- gaseous Ru(Me-amd)(CO), name: carbonyl(N,N'-dimethylacetamidinato)ruthenium: ωB97M-V without VV10//ωB97X-D3(BJ) molecular dipole moment 3.67 D